Task: estimate the HSE06 on r2SCAN geometries result for La interstitial at the perfect screw dislocation in elemental silicon (Si) (Fd-3m) (Burgers vector 1/2⟨110⟩, line along ⟨110⟩, core structure: glide set, reconstructed with a double period, one defect per 15.4 Å of line) (remark: not checked against measurements).
Answer: thermodynamically stable defect charge state at the core, midgap Fermi level 1 e, most stable charge state in the bulk with the Fermi level at mid-gap 1 e, core-site defect level (+1/0) above bulk Ev 0.72 eV, charge transition level ε(+3/+1) in the bulk, relative to the VBM 0.13 eV, charge transition level ε(+1/0) in the bulk, relative to the VBM 0.67 eV and charge transition level ε(0/-1) in the bulk, relative to the VBM 1.00 eV

Task: estimate the rev-vdW-DF2 with HSE06 band edges result for H_Te in ordered Mg0.75Cd0.25Te (P-43m) (ordered alloy, elemental reference states for all atomic chemical potentials) (remark: not checked against measurements).
Answer: formation energy (EF = Eg/2) 2.45 eV and energetically most favorable charge state, Fermi level halfway between VBM and CBM 1 e

Task: estimate the r2SCAN+rVV10//rev-vdW-DF2 result for CH3CH2OH(a) → CH3CHOH(a) + H(a) on Ir(111) precovered with 1.9 hexafluoroacetylacetonato ligands/nm² (1.61 nm² cell, hfac: hexafluoroacetylacetonate) (remark: the same calculation in rev-vdW-DF2 missed its lab check on clean surfaces' barriers; the barrier may be too high, as the path starts above the reactants' lowest state; the clean surface's cell may differ in width).
Answer: change in apparent activation energy relative to the clean surface, both measured from the gas phase -0.06 eV

Task: estimate the RPBE-D3//r2SCAN+rVV10 result for HfCp(NMe2)3 adsorbed on hydroxylated β-Ga2O3(010), with 5.8 terminal OH and 5.8 bridging OH per nm² (adsorbed as the whole molecule, 0.73 per square nanometre) (remark: not checked against measurements; at best metastable, as a reacted form is lower in r2SCAN+rVV10).
Answer: Ead (negative values indicate attraction to the surface) -1.13 eV

Q: What does DFT-HSE06 give for F on C's site next to Si on C's site in 4H-SiC (P63mc) (4H polytype, charge 0, spin 1/2, on the quasi-cubic site of C and the quasi-cubic site of C, about C1 symmetry, nucleus: C with 4 Si at 1.86 to 1.91 Å, 1.86 Å from the atom with the most spin)?
A: The isotropic HFCC for ¹³C is 42.2 MHz, the anisotropic ¹³C HFC A_aniso (A∥ = A_iso + 2A_aniso) is 4.42 MHz, the Voronoi atomic spin population ρ is 0.064 electrons, the s-projected spin magnetization within the atom's PAW sphere is 0.006 electrons and the local p-channel spin population (PAW-sphere projection) is 0.018 electrons.

Task: estimate the rev-vdW-DF2 result for the band of the rock of CH3 bonded to N (the 3rd highest in wavenumber of 3 such; 6 modes per cell) at the reacting site after the step O-H* + Hf(NMe2)4 → O-Hf(NMe2)3* + HNMe2 on OH/NH-terminated β-Si3N4(0001) (6.0 OH nm⁻², 6.0 NH nm⁻²) (lateral cell size 1.5 nm²) (remark: such values missed their lab check in r2SCAN+rVV10; the product may have lower forms).
Answer: intensity-weighted ⟨ν̃_harm⟩ 1047 cm⁻¹

Task: estimate the DFT-r2SCAN result for a Ga atom (neighbours O at 1.83, 1.85, 1.87 and 1.87 Å; nearest metal Ga at 2.88 Å) in amorphous Ga-Zn-O with Ga:Zn = 2:1 (quenched structure 4, no defects) (remark: not checked against measurements; a learned potential made the glass).
Answer: ΔEB(Ga 1s, initial state) with respect to the pristine-film Ga average 0.33 eV

Task: estimate the RPBE result for an individual Mg atom on the (100) surface of Pt (remark: the same calculation in r2SCAN+rVV10 missed its lab check on metal adatoms).
Answer: adatom adsorption energy, E_ads = E(slab+atom) − E(slab) − E(atom) -3.250 eV

Task: estimate the DFT-HSE06 result for Sn_Ga–V_Ga in zinc-blende gallium monoarsenide (ground-state structure at each charge state q).
Answer: hydrostatic strain-induced shift in formation energy for charge state q = -1 at ΔV/V = -1.5%, with EF at the valence band maximum -39 meV, hydrostatic strain-induced shift in formation energy for charge state q = -1 at ΔV/V = +1.5%, with EF at the valence band maximum 21 meV, ΔEf at +2% biaxial strain in the (001) plane, lowest-energy defect orientation, q = -1, EF = E_VBM -159 meV, strain-induced shift in formation energy for the lowest-energy defect orientation, uniaxial stress along [110], -1% strain, q = -1, EF = E_VBM -108 meV and strain-induced shift in formation energy for the lowest-energy defect orientation, uniaxial stress along [110], +1% strain, q = -1, EF = E_VBM -51 meV

Task: estimate the DD-r2SCAN result for Ir_Ga in zinc-blende gallium monophosphide (F-43m) (ground-state structure at each charge state q) (remark: the spin is unsure; not checked against measurements).
Answer: lowest eigenvalue of the elastic dipole tensor in charge state 0 (positive for lattice expansion) -7.4 eV, second-largest principal component of the elastic dipole tensor for charge state 0 (positive if the defect expands the lattice) -7.2 eV and maximum eigenvalue of the elastic dipole tensor Pij for q = 0 (positive = expansive) 6.2 eV

Task: estimate the r2SCAN+rVV10 result for an α-In2Se3-type monolayer of Ga2S2Se (S-Ga-S-Ga-Se from the bottom) (the polar form is the one with its fourfold metal below, uniform polarization reversal at fixed lattice, starting with the fourfold metal below and sixfold above, s is the path length over all atoms) (remark: not checked against measurements).
Answer: electric potential of the vacuum above relative to the vacuum below at s = 2.36 Å 0.43 V, electric potential of the vacuum above relative to the vacuum below at s = 2.75 Å 0.73 V, electric potential of the vacuum above relative to the vacuum below at s = 3.06 Å 1.01 V, electric potential of the vacuum above relative to the vacuum below at s = 3.33 Å 1.25 V, electric potential of the vacuum above relative to the vacuum below at s = 3.65 Å 1.50 V and electric potential of the vacuum above relative to the vacuum below at s = 3.96 Å 1.66 V

Task: estimate the LAK on r2SCAN geometries result for an In atom (bonded to 4 O and 1 H; to 5 O without the defect; 1.94 Å from the defect) at an O vacancy holding one H (charge +1; as H on metal; the missing O was bonded to 3 In; nearest metals In at 1.9 Å, In at 2.0 Å, In at 2.1 Å, Zn at 3.5 Å and In at 3.5 Å) in amorphous In-Zn-O with In:Zn = 5:1 (remark: such values missed their lab check, which had only other elements; a learned potential made the glass).
Answer: indium-115 quadrupolar coupling C_Q -169 MHz